First-principles data

tetragonal Hg2STe (space group I-42d), iodine substituting for sulfur (IS), 1 in 8; GGA-PBEsol; ΔE_sub 0.01 eV
alpha-VSr2O4 (space group I4/mmm), sodium substituting for strontium (Na_Sr), 1 in 10; GGA-PBEsol (remark: doubtful); ΔE_sub 2.41 eV
Ba2AgAuSb2 (space group P-6m2), Si substituting for Sb (next to 3 Ag), 1 in 8; r²SCAN; ΔE_sub 1.76 eV
monoclinic Sn2Ge2Si3 (space group Cm), boron substituting for silicon (BSi) (site 4 of 6), 1 in 18; r2SCAN+rVV10 (remark: doubtful: it includes the strain energy of another functional's geometry); ΔE_sub 1.21 eV
orthorhombic Ni5Ir5La2 (space group Pmmm), platinum substituting for iridium (PtIr) (next to 4 Ir and 4 Ni), 1 in 10; GGA-PBEsol; ΔE_sub -0.42 eV
monoclinic Ca5SrSe6 (space group C2/m), arsenic substituting for selenium (AsSe) (site 1 of 2), 1 in 18; r²SCAN; ΔE_sub 3.14 eV
tetragonal SnZrSe4 (space group I-4), antimony substituting for tin (SbSn), 1 in 5; PET-OMat-S (machine-learned potential); ΔE_sub 1.00 eV
tetragonal Au2Pd9Pt (space group P4/mmm), indium substituting for palladium (InPd) (site 2 of 4), 1 in 18; r²SCAN; ΔE_sub -1.81 eV